DFT (r2SCAN) run on tetragonal ScZn₂Ge₂ in I4/mmm finished: V/N = 17.5 Å³ per atom
DFT (PBEsol) run on Pb2SeTe in Cm finished: V/N = 30.8 Å³ per atom